DFT results

[vdW-DF2] hexagonal vanadium selenide (VSe₂) [P6₃mc, No. 186], at the lattice parameters of TaSe₂: calculated band gap = 0.00 eV